DFT results

When Heusler TiNi2In is calculated with PBEsol, the density of states within about 0.4 eV of the Fermi level is 0.792 states/eV per atom.

We ran HSE06@PBE on a (0 0 1)-oriented monoclinic ZrO2 surface (10.4 Å thin film) and found that its ionization energy is 8.2 eV.